First-principles data

Calculations on a sheet of W2S3Se (+4% biaxial strain in its plane) with GFN1-xTB (tight binding) yield a computed lowest direct band-gap energy E_dir of 1.555 eV.